r2SCAN+rVV10 predicts that the reaction OH* + phenol → OPh* + H2O (surface group's replacement) on hydroxylated anatase TiO2(001) surface with a terminal OH density of 4.7 nm⁻² (in-plane supercell area 1.28 nm²) has a new Ti-O bond length in the product of 1.86 Å.
r2SCAN+rVV10 gives the reaction O-Ti(C5H5)(NMe2)2* + H2O → O-Ti(C5H5)(NMe2)(OH)* + HNMe2 (co-reactant's ligand exchange; following O-H* + TiCp(NMe2)3 → O-Ti(C5H5)(NMe2)2* + HNMe2; the grafted Ti is bonded to one O of the surface) on SiO2(101) (α-cristobalite, 4.9 single silanols/nm²) (A_cell = 1.63 nm²) a newly formed Ti–O bond distance in the final state of 1.83 Å and a newly formed H–O bond distance in the final state of 0.98 Å.